Simulation summary

The reaction O-H* + Hf(NO3)4 → O-Hf(NO3)3* + HNO3 at a full inhibitor layer of bis(dimethylamino)dimethylsilane (bound by SiMe2(NMe2)2 + H* → SiC4H12N* + C2H7N; 2.1 per nm²) on amorphous SiO₂ with 4.1×10¹⁴ OH/cm² (cell footprint 1.45 nm²) was studied in rev-vdW-DF2//r²SCAN+rVV10 (remark: not checked against measurements; from a constrained structure, not a true saddle; one patch of a glass that a learned potential made; the slab has a lower form), where its ETS relative to the separated reactants equals 0.53 eV, its activation barrier from the adsorbed state equals 0.98 eV and its shift of the transition-state energy by the inhibitor, inhibited less uninhibited surface, each at its best site equals 0.78 eV.

Within PBEsol ΔSCF on r²SCAN+rVV10 geometries, a P atom (in ClP; bonded to Cl, and to 3 Ir of the surface) of reacted PCl3 (split into ClP (on Ir) and 2 × Cl (on Ir)) on bare Ir(111) surface (surface coverage 0.98 nm⁻²) (remark: its lab check passed, but had no case like this; other products may be lower) is found to have a P 2p3/2 core-level binding energy (CLBE, Fermi-level reference, aligned to one measured peak) of 130.17 eV.

Within detailed balance with unit sticking on RPBE//rev-vdW-DF2, HCHO adsorbed on Al-terminated Al3Ta(110) (remark: the same calculation in rev-vdW-DF2 missed its lab check on binding energies) is found to have a log10(k_des/s⁻¹) at 200 °C of 9.1, a log10(k_des/s⁻¹) at 300 °C of 10.5 and a log10(k_des/s⁻¹) at 400 °C of 11.5.

Within TASK, Al_Ga-F complex near the a-Al₂O₃/a-InGaZnO₄ interface (0.4 Å from interface 1 on the amorphous InGaZnO₄ side) (remark: one site in one model; shallow levels aren't counted; includes a wider rearrangement of the stack; a charge that is stable in HSE06 wasn't tried in r2SCAN) is found to have a stable charge state q at EF = EV (amorphous InGaZnO₄) of 2 e and a stable charge q with the Fermi energy at the amorphous InGaZnO₄ conduction-band edge of -1 e.

A Hf atom (in C2H6HfO2; bonded to 2 O, and to 3 O of the surface) of the adsorbed product of the step O-H* + O-Hf(OMe)3* → (O)2Hf(OMe)2* + MeOH (earlier: Hf(OMe)4 monomer binds at O-H and loses OMe as MeOH) on monoclinic HfO₂(-111) hydroxylated to 2.3 bridged and 2.3 terminal OH groups/nm² (surface coverage 0.76 nm⁻²) was studied in HSE06 ΔSCF on r²SCAN+rVV10 geometries (remark: its lab check passed, but had no case like this; its calibration, in a metal, may not carry over; the product may have lower forms; less sure for a transition metal in a compound), where its hafnium 4f7/2 ionisation energy referred to the adsorbate-free surface's vacuum level after calibration against a single measured line equals 21.09 eV.

Within PBEsol + Boltzmann transport with a constant mean free path, HfPdGa (space group P-62c) (r2SCAN structure) (remark: the same calculation in r2SCAN missed its lab check; so anisotropic that a polycrystal's value can lie far from the mean) is found to have a low-field Hall coefficient R0 for H ∥ a at T = 295 K of -5.60 ×10⁻¹⁰ m³/C, a weak-field ordinary Hall constant at 295 K for a c-axis field (positive if hole-like) of -16.7 ×10⁻¹⁰ m³/C and a directionally averaged low-field Hall coefficient R0 at T = 295 K of -9.28 ×10⁻¹⁰ m³/C.

Within PBEsol, the Mg(Al) defect in Al1 Ir1 (space group Pm-3m, cubic) (remark: not checked against measurements) is found to have a ΔEf relative to the most stable Mg site (Ir-rich limit set by E_f = 0 for a native defect) of 0.00 eV, a ΔEf relative to the most stable Mg site (Al-rich limit set by E_f = 0 for a native defect) of 0.00 eV and a relative formation energy of Mg (most stable site = 0) at chemical potentials midway between the two limits of 0.00 eV.

Within PBEsol ΔSCF on r²SCAN geometries, F on O's site next to Na on Zn's site in wurtzite ZnO (space group P63mc) (charge 0, atom: F with 3 Zn at 2.10 to 2.13 Å and 1 Na at 2.19 Å, part of the defect) (remark: such values missed their lab check, which had only other elements) is found to have a F 1s core-level shift with respect to F_O in the +1 charge state of -0.37 eV.

the reaction CH3NC* → CH2NC* + H* on Si-terminated Mo5Si3(110) was studied in rev-vdW-DF2, where its dTS(C-H), breaking bond equals 1.66 Å, its abs(ν_imag) at the TS, rigid slab equals 755 cm-1, its Bader charge on the adsorbate in the transition state (net) equals -0.85 e and its zero-point energy contribution to the forward activation barrier equals -0.18 eV.

Within scalar-relativistic r²SCAN, an isolated neutral In–Pt atom pair (lowest-energy electronic solution found) is found to have a gap from the lowest to the next electron configuration found with the atoms 0.4 Å apart of 0.38 eV, a gap from the lowest to the next electron configuration found with the atoms 0.45 Å apart of 0.85 eV, a gap from the lowest to the next electron configuration found with the atoms 0.5 Å apart of 0.83 eV, a gap from the lowest to the next electron configuration found with the atoms 1 Å apart of 0.15 eV, a gap from the lowest to the next electron configuration found with the atoms 1.1 Å apart of 0.26 eV and a gap from the lowest to the next electron configuration found with the atoms 1.2 Å apart of 0.76 eV.

Within HSE06, a Si atom (bonded to 1 O at 1.67 Å and 3 Si at 2.35 to 2.37 Å; 4.4 Å from the defect's centre; 0.6 Å into the Si from the interface) at interstitial H (charge -1; 4.5 Å into the Si from the interface) in a stack of SiO₂ film on the Si(110) substrate (remark: one small model of the interface) is found to have a ground-state Si partial charge from intrinsic atomic orbitals of 0.51 e.

C on Al's site in alpha-Al2O3 (space group R-3c) (charge 0, spin 1/2, about C3 symmetry) was studied in PBEsol on HSE06 geometries, where its net unpaired spin on all aluminum atoms combined equals 0.05 electrons, its net unpaired spin on all carbon atoms combined equals 0.67 electrons and its net unpaired spin on all oxygen atoms combined equals 0.28 electrons.

Within r²SCAN+rVV10, (Mg, Hf)-codoped w-Al₀.₆₇Sc₀.₃₃N with Mg on 4.17% and Hf on 4.17% of cation sites (fully relaxed, single Al₂₈Sc₁₆Hf₂Mg₂N₄₈ SQS) is found to have a mean Z* of Mg normal to the c axis of 1.85 e, an average Born effective charge of Mg, ∥ c of 1.93 e, a mean Z* of N normal to the c axis of -2.77 e and an average Born effective charge of N, ∥ c of -2.96 e.

Within transition-state theory on rev-vdW-DF2//r²SCAN+rVV10 (no better than guessing on published processes), the initial uptake of (1-ethyl-1,4-cyclohexadiene)(ethylbenzene)ruthenium after the inhibitor (dimethylamino)trimethylsilane (100 Pa; a layer with a one-molecule gap in each cell wherever it stays) on clean Ru(0001) surface versus an a-SiO₂ surface with 4.1 OH groups per nm² (p_precursor = 10 Pa) (remark: this method missed its lab check on sticking probabilities; first steps on ideal surfaces, not a film's selectivity; one patch of a glass that a learned potential made; the limits are for a further step that takes 1 s or no time; the reference surface relaxed to a lower form; the slab has a lower form; this approach missed its lab check on selectivity; uptake on Ru(0001) may be too high; uptake on SiO2 is rough) is found to have a lower limit of log10 r_uptake(Ru(0001)) − log10 r_uptake(SiO₂) at 150 °C of 8.9, a lower limit of log10 r_uptake(Ru(0001)) − log10 r_uptake(SiO₂) at 250 °C of 4.8, an upper limit of the common logarithm of the uptake rate on Ru(0001) divided by that on SiO₂, 150 °C of 22.3 and an upper limit of the common logarithm of the uptake rate on Ru(0001) divided by that on SiO₂, 250 °C of 21.9.

Within scalar-relativistic r²SCAN, an isolated pair of neutral As and Mo atoms (lowest electronic state found, spin-unrestricted) is found to have an excess of α over β electrons at an interatomic distance of 0.3 Å of 1, an excess of α over β electrons at an interatomic distance of 0.35 Å of 1, an excess of α over β electrons at an interatomic distance of 0.4 Å of 1, an excess of α over β electrons at an interatomic distance of 0.45 Å of 3, an excess of α over β electrons at an interatomic distance of 0.5 Å of 1 and an excess of α over β electrons at an interatomic distance of 0.6 Å of 1.

the gas-phase dissociative electron attachment e⁻ + c-C5H10 → C5H9 (SMILES [CH]1CCCC1) + H⁻ (parent molecule: cyclopentane) was studied in B2GP-PLYP-D3(BJ)//ωB97X-D3(BJ) (remark: not checked against measurements), where its minimum energy thermochemically required for the reaction at 0 K equals 3.47 eV.

Within r²SCAN+rVV10, (Zn, Si)-codoped w-AlN with Zn on 16.7% and Si on 16.7% of cation sites ((0001) film, equibiaxial strain -2%, one SQS realization, cell contents Al₃₂Zn₈Si₈N₄₈) (remark: not checked against measurements) is found to have a stiffened longitudinal acoustic velocity along c of 10.73 km s⁻¹.

A C atom (bonded to H and 2 C; one of 5 alike) of intact adsorbed aniline on bare MgO(100) (coverage 0.71 per nm²) was studied in HSE06 ΔSCF on r²SCAN+rVV10 geometries, where its carbon 1s ionisation energy referred to the adsorbate-free surface's vacuum level after calibration against a single measured line equals 289.67 eV.

polar orthorhombic (Pca21) HfO2 with Sc on 3.12% of the cation sites and F on 1.56% of the anion sites (stress-free, one quasi-random Hf31ScO63F cell) was studied in HSE06 (remark: not checked against measurements), where its average high-frequency dielectric constant ε∞ equals 4.39.

Within r²SCAN+rVV10, single Cu atom on freestanding 1H-phase MoS₂ monolayer with two S vacancies on opposite faces at nearest sites (adsorbed state, relaxed) (remark: this method missed its lab check) is found to have a vertical distance from the sheet midplane of 1.94 Å.

Within PBEsol (partly with r²SCAN force constants) + T-matrix, the La(Si) defect in beta-Si₃N₄ (space group P6₃/m, hexagonal) (-1 charge state, La relaxes to an interstitial-like position next to the vacated site) (remark: not checked against measurements; the defect's scattering is probably a little low; a weak resonance can come from the cell's size; this method makes the pure crystal's conductivity far too high) is found to have a phonon-scattering resonance frequency f_res of 2.3 THz.

Within r2SCAN, an In atom (bonded to 6 O; 3.54 Å from the defect) at an O vacancy holding two H (charge 0; as two H on metals; the missing O was bonded to 2 In, 1 Ga and 1 Zn; nearest metals Zn at 1.9 Å, In at 2.2 Å, Ga at 2.3 Å, In at 2.6 Å and Zn at 3.1 Å) in amorphous mixed oxide of indium, gallium and zinc in the atomic proportions 2:1:2 (remark: such values missed their lab check, which had only other elements; a learned potential made the glass; includes a lasting rearrangement of the glass) is found to have a quadrupole coupling constant C_Q of ¹¹⁵In of 112 MHz and a η (EFG) of 0.16.

Within r²SCAN-D4//ωB97X-D3(BJ), the gas-phase dissociation Sn(O)H → SnO + H (remark: not checked against measurements) is found to have a dissociation energy at 0 K of 0.93 eV.

gaseous HfPh(OMe)3⁺ (doublet, rearranged, cation of: trimethoxo(phenyl)hafnium) was studied in ωB97X-D3(BJ), where its zero-point energy equals 5.865 eV.

Within r²SCAN+rVV10 with PBEsol's Born charges and ε∞, the layered Ruddlesden-Popper perovskite Ca₃Ti₂O₇ ((001) film at 0% biaxial strain, space group Cmc21, the ideal Ruddlesden-Popper cell's axes a ≤ b, single domain at 0 K and fixed strain) (remark: this method missed its lab check; the cell is polar, so this may be a frozen ferroelectric's response) is found to have a smallest eigenvalue of the static dielectric tensor of 25.9, a second-largest eigenvalue of the total (electronic + ionic) dielectric tensor of 96.7 and an ε_static (largest eigenvalue) of 101.

Within r²SCAN-D4/SMD//B3LYP-D4, the aqueous cleavage of the Si-N bond of Si(OH)3-N(SiH3)2 (a cluster model of silicon nitride) by F⁻ (3 further explicit waters, etchant at 1 mol/L, associative path) (remark: this method missed its lab check; in ωB97M-V/SMD it lies below a neighboring minimum, so is no barrier from that side) is found to have a Gibbs energy ΔG at 25 °C of transition state 3 (silicon–nitrogen bond cleavage accompanied by hydrogen transfer) referenced to infinitely separated reactants of 65.2 kJ/mol.

Cu2 P2 Zr1 (space group P-3m1, trigonal) (r2SCAN-optimized geometry) was studied in r²SCAN with spin–orbit coupling + Boltzmann transport with a constant relaxation time (remark: the same calculation in r2SCAN missed its lab check on Hall coefficients for a constant mean free path; the mean Hall coefficient's sign depends on the scattering that is assumed), where its low-field Hall coefficient R0 for H ∥ a at T = 295 K equals -5.05 ×10⁻¹⁰ m³/C, its weak-field ordinary Hall constant at 295 K for a c-axis field (positive if hole-like) equals 21.3 ×10⁻¹⁰ m³/C and its directionally averaged low-field Hall coefficient R0 at T = 295 K equals 3.73 ×10⁻¹⁰ m³/C.

Within rev-vdW-DF2//r²SCAN+rVV10, the reaction triazole → C2H3N3* (with its ring open; triazole = 1,2,4-triazole) on pristine Mo(110) (cell footprint 1.12 nm²) (remark: r2SCAN+rVV10 missed its lab check on barriers) is found to have an activation barrier from the adsorbed state of 0.29 eV and an ETS relative to the separated reactants of -1.83 eV.

Within PBEsol ΔSCF on r²SCAN+rVV10 geometries, fluorinated bixbyite Y2O3(111), with 9.3 F per nm² (remark: its lab check passed, but had no case like this; one of several forms of this termination; its calibration, in a metal, may not carry over) is found to have a bulk-like Y 3d5/2 binding energy at about 4 Å depth (vacuum-level reference, calibrated using one measured line) of 160.67 eV.

Within r2SCAN, an O atom (bonded to 1 In, 1 Ga and 1 Zn at 1.89 to 2.16 Å) in low-density amorphous InGaZnO₄ (5.53 g/cm³) (defect-free, melt-quenched sample 2) (remark: such values missed their lab check; a learned potential made the glass) is found to have an oxygen-17 quadrupolar coupling C_Q of 4.19 MHz and a η (EFG) of 0.67.

Within ωB97M-V//ωB97X-D3(BJ), gaseous TiF2(OH) (name: difluoro(hydroxo)titanium) is found to have a cation relaxation energy (E_relaxed − E_neutral geometry) of -0.40 eV and a ΔE_relax (anion, neutral geometry → anion geometry) of -0.14 eV.

Within r²SCAN+rVV10//rev-vdW-DF2, the reaction Ru(dmbd)(CO)3* → Ru(dmbd)(CO)2* + CO* on Ru(0001) (dmbd: 2,3-dimethylbutadiene) (remark: the same calculation in rev-vdW-DF2 missed its lab check) is found to have an Ea,app (from the gas-phase reactant) of -4.22 eV.